Task: estimate the EAM (force field) result for the (110) surface of Ni2AgCu5 (Pmm2) (10.4 Å film).
Answer: surface energy γ 1.38 J m-2

Q: What does DFT-PBEsol give for a (100) slab of tetragonal Ca4Pd2N (calcium palladium nitride) (I4/mmm) (4.7 Å film)?
A: The surface energy γ is 0.64 J m-2.

Q: What does DFT-r2SCAN give for the (100) surface of Cu2NiAsS4 (I-42m) (7.8 Å film)?
A: The surface energy γ is 0.56 J m-2.

Task: estimate the HISS result for the (010) surface of Zn3STe2 (Imm2) (12.4 Å film) (remark: doubtful: it includes the strain energy of another functional's geometry).
Answer: surface energy γ 0.30 J m-2

Task: estimate the rMS-RPBEl result for a (11-20) slab of hexagonal Sr-Au-Ag compound SrAuAg (P-6m2) (11.8 Å film) (remark: doubtful: it includes the strain energy of another functional's geometry).
Answer: surface energy γ 0.68 J m-2

Q: What does r2SCAN+SOC give for a (100) slab of orthorhombic Sr-Ag-Zn-In compound SrAgZn2In (Imm2) (6.5 Å film) (remark: doubtful: it includes the strain energy of another functional's geometry)?
A: The surface energy γ is 0.79 J m-2.

Q: What does DFT-r2SCAN give for a (101) slab of tetragonal HgGa2Po4 (I-42m) (11.0 Å film)?
A: The surface energy γ is 0.33 J m-2.

Q: What does DFT-r2SCAN give for a (100) slab of tetragonal Zr-Ti-Zn-Ga compound ZrTiZnGa (I-4m2) (4.1 Å film)?
A: The surface energy γ is 1.69 J m-2.

Q: What does DFT-PBEsol give for a (010) slab of monoclinic Sc2Zr2O7 (scandium zirconium oxide) (C2/m) (13.3 Å film)?
A: The surface energy γ is 1.06 J m-2.

Q: What does DFT-PBEsol give for a (100) slab of orthorhombic ordered PbS0.5Se0.5 (Pmn2_1) (8.6 Å film)?
A: The surface energy γ is 0.33 J m-2.

Q: What does DFT (LDA) give for the (10-10) surface of KYTe2 (R-3m) (12.8 Å film) (remark: doubtful: it includes the strain energy of another functional's geometry)?
A: The surface energy γ is 0.99 J m-2.

Q: What does r2SCAN+rVV10 give for the (110) surface of NbCoCuIn (F-43m) (10.8 Å film)?
A: The surface energy γ is 2.13 J m-2.

Q: What does DFT-r2SCAN give for a (101) slab of tetragonal Ti-Nb-Ru compound Ti3Nb2Ru5 (P4/mmm) (12.0 Å film)?
A: The surface energy γ is 2.76 J m-2.

Task: estimate the HSEsol result for a (010) slab of orthorhombic Au4ZnGe (gold zinc germanide) (Fddd) (8.9 Å film) (remark: doubtful: it includes the strain energy of another functional's geometry).
Answer: surface energy γ 1.02 J m-2

Task: estimate the DFT-PBEsol result for a (001) slab of tetragonal K2UO4 (potassium uranium oxide) (I4/mmm) (6.6 Å film).
Answer: surface energy γ 0.21 J m-2

Task: estimate the vdW-DF result for a (001) slab of tetragonal Sc4In2O (scandium indium oxide) (I4/mmm) (15.1 Å film) (remark: doubtful: it includes the strain energy of another functional's geometry).
Answer: surface energy γ 0.79 J m-2